Within rev-vdW-DF2, SiIOC(CH3)(CHC(CH3)(O))* → acac* + SiI* on Co/Si-terminated CoSi2(110) (acac: acetylacetonate) (remark: the saddle has no imaginary mode on a rigid slab; the surface itself rearranges; the barrier may be too low, as DFT didn't follow the whole path) is found to have a O-Si distance in the transition state (breaking bond) of 2.52 Å, a net Bader charge on the adsorbate in the transition state of -2.00 e and a zero-point correction to the forward barrier of -0.01 eV.